| compound | symmetry | functional | p-type doping limit relative to the valence band maximum [eV] | n-type doping limit below the CBM [eV] |
|---|---|---|---|---|
| Er2O2Se | P-3m1 | the study of doping limits (r2SCAN, against HSE06's band edges) | -0.56 | -0.57 |